DFT results

formula  symmetry  case  theory  computed band-gap energy [eV]
Sn2Ta2TiSe10  P3m1  -  RPBE  0.00
ordered Sn0.25Si0.75C  Amm2  +1.6% strain applied along the [100] axis  PBEsol  0.94
In2GaAlSb4  P3m1  -  TPSS  0.00
spinel iron chromium sulfide  -  under an applied pressure of 2 GPa  vdW-DF-cx  0.00